First-principles data

Zr-Au-Al compound ZrAu2Al2 (P4/nmm), (1 0 0) facet, 8.1 Å film by r²SCAN -> average DOS within approximately ±0.2 eV of the Fermi level 0.547 states/eV per atom
WSi2C3, (010)-oriented film, about 14 Å thick (on the ordered crystal's own axes), with Sn for the outermost C by optB86b-vdW -> work function 4.15 eV
InGa4P4Sb (Imm2), (100) surface, 4.0 Å film by HISS -> ionization potential 6.11 eV
BaAg2Al2 (P4/nmm), (100) surface, 9.2 Å film by GGA-PBEsol -> surface energy per unit area 0.85 J/m²
Rb6BiAsS8 (P-43m) by r²SCAN -> electron effective mass m* 0.91 mₑ
WPt3Cu2 (P4/mmm) by r²SCAN -> volume per atom 14.1 A^3/atom
W-Ag compound W3Ag (Pm-3m) by r²SCAN -> lattice parameter along the a axis 3.990 Å
niobium tungsten silicide (Nb2WSi6) (C222), neutral W vacancy defect (Vac_W), 36-atom cell, from the pure elements by HSE (remark: doubtful: it includes the strain energy of another functional's geometry) -> E_form 3.42 eV